{"compound": "rutile (TiO2)", "system": "Na at an interstitial site (Na_{i})", "method": "HSE06", "remark": "further charges may be stable", "emission width at 300 K (hole capture at charge 0) [eV]": 0.63}
{"compound": "AlAs", "system": "interstitial B (B_{i}) diffusion, singly positive", "method": "HSE06", "migration barrier (in all three dimensions) [eV]": 0.40}
{"compound": "Cu2ZnSiS4", "space_group": "Pc", "system": "Si vacancy", "method": "r²SCAN with HSE06 band edges", "remark": "further charges may be stable", "unpaired electrons (charge +2)": 0.00, "unpaired electrons (charge -2)": 2, "unpaired electrons (charge -3)": 1, "unpaired electrons (charge -4)": 0.00}
{"compound": "tetragonal CaRh2Sn2", "space_group": "#129", "system": "(0 0 1) facet, outermost layer Ca, subsurface Sn", "method": "r2SCAN", "work function [eV]": 2.52}
{"compound": "Rb3GePSe7", "space_group": "P-1", "system": "Sb on Se's site, site 2i at 0.04 0.93 0.69, in the growth that favours it most", "method": "r²SCAN+rVV10 with HSE06 band edges", "formation energy with Fermi level at valence band top (charge +3) [eV]": 0.93, "formation energy with Fermi level at valence band top (charge +2) [eV]": 1.01, "formation energy with Fermi level at valence band top (charge +1) [eV]": 0.89, "formation energy with Fermi level at valence band top (charge 0) [eV]": 1.65, "formation energy with Fermi level at valence band top (charge -1) [eV]": 3.10}
{"compound": "C", "space_group": "Fd-3m", "system": "In migration by the interstitial mechanism, diamond-cubic, charge +1", "method": "r2SCAN", "remark": "In r2SCAN a form with the displaced host atom further from the guest, or the host further rearranged, lies up to 0.6 eV below the lowest compact form; At the highest saddle the closed shell isn't the lowest electronic state; If the spin changes on the way, to 2 unpaired electrons, the barrier in r2SCAN could be as low as 4.68 eV; If the spin changes on the way, to 2 unpaired electrons, the barrier in HSE06 could be as low as 4.81 eV", "migration barrier (in all three dimensions) [eV]": 4.89}
{"compound": "orthorhombic Ag2MgInF7", "space_group": "#74", "system": "(0 1 1) facet, outermost layer half a layer of F, subsurface F and F, from the bulk band edges", "method": "r2SCAN", "ionization potential [eV]": 6.82}
{"compound": "GeSbSe", "space_group": "Pnna", "method": "r²SCAN+rVV10", "calculated layer band gap [eV]": 2.01, "calculated layer least direct gap [eV]": 2.06, "calculated layer band gap with spin-orbit coupling [eV]": 1.94}
{"compound": "Co2Mn3O8", "space_group": "Pmn21", "system": "(110) surface, ending in O over Mn (out of MnO), O (out of MnO2), MnO (out of MnO2), O (out of MnO), O and MnO, from the bulk band edges", "method": "r²SCAN+U", "ionization potential [eV]": 6.63}
{"compound": "Y2ScCrS6", "space_group": "P21/c", "system": "(10-1) surface, ending in S over S and S", "method": "r2SCAN", "surface energy [J/m2]": 0.89}
{"compound": "CaPbBr4", "space_group": "C2/m", "method": "r²SCAN+rVV10", "formation energy [eV/atom]": -1.66}
{"compound": "monoclinic ordered Ga0.25Al0.75N", "space_group": "#8", "system": "Ga-site Mg (MgGa)", "method": "r²SCAN with HSE06 band edges", "remark": "further charges may be stable", "transition level above valence band (0/-1) [eV]": 0.95, "transition level below conduction band (0/-1) [eV]": 3.94}
{"compound": "hexagonal Hf5Al3N", "space_group": "#193", "system": "isolated Nb impurity", "method": "r2SCAN", "remark": "it replaces Hf; with a chemical potential of -0.28 eV for the replaced atom", "heat of solution from its element [eV]": -0.43}
{"compound": "Cd4Al6MoO16", "space_group": "I-43m", "system": "Al on Cd's site", "method": "r²SCAN with HSE06 band edges", "transition level above valence band (+1/0) [eV]": 4.59, "transition level below conduction band (+1/0) [eV]": 0.16}
{"compound": "zinc-blende Si0.5Ge0.5", "space_group": "#216", "system": "O–vacancy defect pair (O_{i}–Va_{Ge}), ordered alloy phase", "method": "HSE06", "remark": "the host may rearrange around v_Ge–O_i(-1); v_Ge–O_i can rearrange into a lower defect", "transition level above valence band (0/-1) [eV]": 0.61, "transition level below conduction band (0/-1) [eV]": 0.49}
{"compound": "2H-MoS2", "system": "vacancy–Se defect pair (VS–SeS)", "method": "r2SCAN", "remark": "Se_S–v_S(-1) has its parts in two layers", "binding energy (positive if they attract) (Se_S(0) + v_S(-1) → Se_S–v_S(-1)) [eV]": 0.02}
{"compound": "rhombohedral Mn3PdO8", "space_group": "#166", "method": "r²SCAN+U+rVV10", "formation energy [eV/atom]": -1.44}
{"compound": "monoclinic BS2", "space_group": "#14", "system": "S-site Cl (ClS), reduced coordinates (0.24, 0.03, 0.27), position 4e", "method": "r²SCAN+rVV10 with HSE06 band edges", "zero phonon line (hole capture at charge -1) [eV]": 1.66, "relaxation energy (hole capture at charge -1) [eV]": 0.14, "mean phonon energy (hole capture at charge -1) [meV]": 77, "classical barrier to nonradiative capture (hole capture at charge -1) [eV]": 3.99, "emission peak if radiative (hole capture at charge -1) [eV]": 1.51, "emission width at 300 K (hole capture at charge -1) [eV]": 0.26}
{"compound": "4H-SiC", "space_group": "P63mc", "system": "Cl on C's site next to vanadium (V, which isn't a vacancy) on Si's site", "method": "HSE06", "remark": "Cl_C–V_Si(+4) may not be converged; at or just beyond a band edge in HSE06", "transition level above valence band (+4/+3) [eV]": 0.00, "transition level below conduction band (+4/+3) [eV]": 3.14}
{"compound": "rhombohedral Ni3Tl2S2", "space_group": "#166", "system": "(10-11) facet, outermost layer half a layer of NiTl, subsurface S", "method": "r2SCAN", "surface energy [J/m2]": 0.79}
{"compound": "MgSn5Te6", "space_group": "C2/m", "system": "Sn vacancy, site 4h at 0 0.17 0.5, in the growth that favours it most", "method": "r²SCAN+rVV10 with HSE06 band edges", "remark": "Its formation energy is below zero at every Fermi level, so either the crystal takes up this defect in bulk, or a competing phase that would limit it isn't listed", "formation energy with Fermi level at valence band top (charge 0) [eV]": -0.63, "formation energy with Fermi level at valence band top (charge -1) [eV]": -0.63, "formation energy with Fermi level at valence band top (charge -2) [eV]": -0.63}
{"compound": "bixbyite In2O3", "space_group": "Ia-3", "system": "Si on In's site next to Sn on In's site", "method": "HSE06", "net spin moment (charge +2) [μB]": 0}
{"compound": "tetragonal Ag2GaAlTe4", "space_group": "#82", "system": "vacant Al site (VAl)", "method": "r²SCAN+rVV10 with HSE06 band edges", "remark": "further charges may be stable", "unpaired electrons (charge 0)": 1, "unpaired electrons (charge -1)": 2, "unpaired electrons (charge -2)": 1, "unpaired electrons (charge -3)": 0.00}
{"compound": "tetragonal MgP2", "space_group": "#96", "system": "(1 0 0) facet, outermost layer P, subsurface P and Mg, from the bulk band edges", "method": "HSE06", "electron affinity [eV]": 3.25}